We ran r2SCAN+D3(BJ) on Bi2Se2ICl in Cm and found that its hole mass (harmonic mean over directions) is 0.934 m_e, its highest zone-centre vibration of the computed cell is 195.6 cm⁻¹ and its energy of mixing from BiSeI and BiSeCl in the P63mc structure is 6.720 meV/atom.

When TaNbO2Br4I2 in Cm (+1.6% uniaxial strain along [001], other dimensions held) is calculated with r2SCAN+D3(BJ), the lowest optical phonon at the zone centre (negative if imaginary) is -122.8 cm⁻¹.